DFT results

Calculations on IrClBr3 (#9) with HSE06+D3(BJ) (remark: doubtful) yield a computed band gap of 0.51 eV. With HSE06 hybrid DFT, we obtain for hcp Cd (P63/mmc) (at 3 GPa) a computed band gap of 0.00 eV. As measured, Cd (P63/mmc) at ambient pressure has a band gap of 0 eV (a metal, no gap). Calculations on In3BO3 (#176) with DFT-LDA yield an average volume per atom of 15.5 Å³/atom. Calculations on GaPTe2 (#166) with HSE06 hybrid DFT yield a computed band gap of 0.00 eV. Calculations on HfCu4Ga (F-43m) with DFT (PBEsol) yield a frequency of the lowest Γ-point optical mode (negative values denote imaginary frequencies) of 76.25 cm-1, an electron-phonon mass enhancement parameter λ of 0.782 and a mean free path of electrons at 300 K of 2.382 nm. Calculations on ordered LiTa0.5Nb0.5O3 (#38) with revPBE0+SOC yield a computed smallest direct gap of 5.898 eV. Calculations on ordered In0.5Al0.25Ga0.25S (#121) with r2SCAN meta-GGA yield an average volume per atom of 23.4 Å³/atom. With MACE-MPA-0 (machine-learned potential), we obtain for HfAg5 (#123) (+1% biaxial strain in the (001) plane) an average volume per atom of 18.7 Å³/atom. With DFT (PBEsol), we obtain for In3GaP3As (Pmm2) an average volume per atom of 24.6 Å³/atom. Calculations on BeGa2Te3Se (#1) with DFT (PBEsol) yield a transverse acoustic velocity vT in polycrystalline form of 2.168 km/s and a ΘD (elastic) of 240.5 K. Calculations on InS (indium monosulfide) (#58) (+1% biaxial strain in the (001) plane) with r2SCAN+D3(BJ) yield a strain-induced change in total energy of 1.427 meV/atom and a ⟨σ∥⟩ (tension positive) of 0.936 GPa. Calculations on Sr4PoS3 (#221) with r2SCAN meta-GGA yield a total (electronic + ionic) dielectric constant of 14.7.